Calculated properties

According to r2SCAN+rVV10, ZnGaAlTe₄ (I-4) has a volumetric mass density of 5.27 g/cm^3, a decomposition energy (negative if stable) of 1 meV/atom and a cohesive energy (E_coh) of 3.14 eV per atom.
According to PBE, Gd₂Bi (P6₃/mmc) has a volume per atom of 29.9 Å³ per atom.
At the PBE level, Sr₂SeIBr (P2₁/m) shows a volume per atom of 41.3 Å³ per atom.
According to r2SCAN+rVV10, DyCrB4 (Pbam) (remark: 4f moments left out) has a net spin moment of 0.00 μB/atom.